Computed values

Crystal & Space group & System & Functional & Remark & Energy of substitution [eV] \\
\hline
Sb4Te3 & R-3m & Zr substituting for Sb (6-fold site), 1 in 16 & r2SCAN+SOC & doubtful: it includes the strain energy of another functional's geometry & -1.9 \\
Ga$_{2}$AlN$_{2}$P & P3m1, no. 156 & Sn atom occupying a Ga lattice site (next to 4 N), site fraction 1/8 & LDA & doubtful: it includes the strain energy of another functional's geometry & 2.0 \\
Nb$_{3}$S$_{5}$ & P1, no. 1 & Zr atom occupying a Nb lattice site (site 3 of 6), site fraction 1/12 & PBEsol & - & -0.6 \\
Mg$_{15}$Sc & P$\bar{6}$m2, no. 187 & Li atom occupying a Mg lattice site (site 3 of 5), site fraction 1/45 & LDA & doubtful: it includes the strain energy of another functional's geometry & 0.0 \\
Pd$_{2}$AgSe$_{4}$ & I4$_{1}$/amd, no. 141 & Au atom occupying an Ag lattice site, site fraction 1/4 & rev-vdW-DF2 & doubtful: it includes the strain energy of another functional's geometry & 0.1 \\
B2 RuAl & Pm-3m & Pd substituting for Ru, 1 in 16 & HSE06 & - & -1.5 \\
Cu3PSe4 & Pmn21 & Pd substituting for Cu (site 1 of 2), 1 in 12 & PET-OMat-S (machine-learned potential) & - & 0.4 \\
Nb$_{2}$Mo$_{2}$S$_{3}$Se$_{5}$ & P3m1, no. 156 & Ta atom occupying a Nb lattice site (site 2 of 2), site fraction 1/6 & r2SCAN+rVV10 & - & 0.1 \\
Ca$_{3}$HfPd$_{4}$ & P4/mmm, no. 123 & Zr atom occupying a Hf lattice site, site fraction 1/4 & PBEsol & - & 0.0 \\
hexagonal gallium telluride & P6$_{3}$/mmc, no. 194 & Cl atom occupying a Ga lattice site, site fraction 1/16 & r2SCAN+D3(BJ) & doubtful: it includes the strain energy of another functional's geometry & 0.9 \\
V$_{5}$RuGe$_{2}$ & P$\bar{4}$m2, no. 115 & Pd atom occupying a Ru lattice site, site fraction 1/4 & vdW-DF-cx & doubtful: it includes the strain energy of another functional's geometry & 0.9 \\
Zr$_{5}$CuSb$_{3}$ & P6$_{3}$/mcm, no. 193 & Fe atom occupying a Cu lattice site, site fraction 1/4 & HSE06 & - & 1.9 \\
Ti$_{2}$Si$_{2}$MoC$_{5}$ & R3m, no. 160 & Sb atom occupying a Si lattice site (site 2 of 2), site fraction 1/8 & MACE-MPA-0 (machine-learned potential) & - & 1.8 \\
C15 TiCo$_{2}$ & - & Rh atom occupying a Ti lattice site, site fraction 1/8 & r2SCAN+SOC & - & 0.4 \\
chalcopyrite copper aluminum ditelluride & - & Cd atom occupying a Cu lattice site, site fraction 1/8 & PBEsol & - & 0.9 \\
Ba$_{3}$Fe$_{2}$AlO$_{9}$ & P$\bar{3}$m1, no. 164 & Ca atom occupying a Ba lattice site (site 2 of 2), site fraction 1/9 & r2SCAN+rVV10 & doubtful: the cells may differ in a second way, such as a distortion that only some of them made, so their differences needn't come from the stated change & -0.2 \\
InSbSe$_{3}$ & - & Ti atom occupying an In lattice site in a sheet, site fraction 1/4 & r²SCAN & - & -1.3 \\
LaZnSi & P$\bar{6}$m2, no. 187 & Au atom occupying a Zn lattice site, site fraction 1/8 & r²SCAN & - & -0.6 \\
SnZnCrSe$_{4}$ & Imma, no. 74 & Ga atom occupying a Sn lattice site, site fraction 1/4 & r2SCAN+rVV10 & doubtful: it includes the strain energy of another functional's geometry & -0.8 \\
zirconium diiodide & - & Br atom occupying an I lattice site (site 1 of 2) in a sheet, site fraction 1/24 & SevenNet-0 (machine-learned potential) & - & -0.4 \\
Mg2TiIr5B2 & P4/mbm & Pt substituting for Ir (4-fold site), 1 in 20 & HSE06 & doubtful & 0.1 \\
BaPtGaSn2 & I4mm & Y substituting for Ba, 1 in 5 & PBEsol & - & 0.6 \\
TiTa$_{3}$Co$_{8}$ & P$\bar{4}$m2, no. 115 & Nb atom occupying a Ta lattice site (next to 12 Co and 4 Ta), site fraction 1/6 & PBEsol & - & 0.2 \\
AgCuHgGeS$_{4}$ & I$\bar{4}$, no. 82 & Ni atom occupying a Cu lattice site, site fraction 1/4 & r²SCAN & - & 0.5 \\